Calculated properties

compound, symmetry, theory, mean distance from the Ga site to its 12 nearest neighbours [Å]
InGa, "P2₁/m, monoclinic", GGA-PBEsol, 3.099